Calculated properties

SnSeTe, sheet by PET-OMAD-S (machine-learned potential) → average in-plane Young's modulus of the sheet 33.57 N/m
CrMoN₂ (chromium molybdenum nitride) in P6₃/mmc, No. 194 by optB88-vdW → atomic volume 9.1 A^3/atom